The reaction H* + H* → H2(g) (recombinative desorption) at two neighbouring top atoms (Si-H and Si-H) on H/Si(111) (1.15 nm² surface cell) was studied in transition-state theory on rev-vdW-DF2//r2SCAN+rVV10 (remark: r2SCAN+rVV10 missed its lab check on barriers), where its base-10 logarithm of the barrier-crossing rate constant in s⁻¹ at 400 °C equals -2.1, its base-10 logarithm of the barrier-crossing rate constant in s⁻¹ at 600 °C equals 1.6, its base-10 logarithm of the barrier-crossing rate constant in s⁻¹ at 800 °C equals 3.9 and its base-10 logarithm of the barrier-crossing rate constant in s⁻¹ at 1000 °C equals 5.5.